Simulation summary

GaBAs2 (P-4m2), at 12 GPa
functional: r2SCAN
cell volume per atom: 16 Å^3/atom

Ta2RuAlN2 (P4/nmm)
functional: HSE06
cell volume per atom: 13 Å^3/atom

SiGe (P-6m2), at 3 GPa
functional: r2SCAN
cell volume per atom: 21 Å^3/atom

cubic W$_2$MoTa (Fm$\bar{3}$m)
functional: HSE06
cell volume per atom: 16 Å^3/atom

CaB2C2 (I4/mcm)
functional: PBEsol+D3
cell volume per atom: 10 Å^3/atom

tetragonal AlAgGeSe$_4$ (I$\bar{4}$)
functional: MACE-MPA-0 (machine-learned potential)
cell volume per atom: 26 Å^3/atom

rhombohedral Ni$_3$CoTa$_2$ (R$\bar{3}$m)
functional: EAM (force field)
cell volume per atom: 13 Å^3/atom

Sn5Ge4Si (Imm2), at 6 GPa
functional: HSE06
cell volume per atom: 26 Å^3/atom

trigonal V$_4$Ti$_2$CN$_5$ (P3m1)
functional: PBEsol
cell volume per atom: 9 Å^3/atom

tetragonal CdLiCsS$_2$ (I$\bar{4}$m2)
functional: PBEsol
cell volume per atom: 25 Å^3/atom

trigonal LiCsGeF$_6$ (P312), +3% biaxial strain in the (0001) plane
functional: HSE06
cell volume per atom: 18 Å^3/atom

PbZnSe2 (Cm)
functional: rVV10
cell volume per atom: 30 Å^3/atom

orthorhombic Co$_2$TaTiSi$_2$ (Amm2)
functional: r2SCAN
cell volume per atom: 13 Å^3/atom

L21 AlCo$_2$Mn
functional: vdW-DF-C09
cell volume per atom: 11 Å^3/atom

tetragonal IrSr$_2$H$_5$ (I4mm), +2.4% uniaxial strain along [001]
functional: PET-OMAD-S (machine-learned potential)
cell volume per atom: 14 Å^3/atom

cubic InRh$_2$Ta (Fm$\bar{3}$m)
functional: OFR2
cell volume per atom: 16 Å^3/atom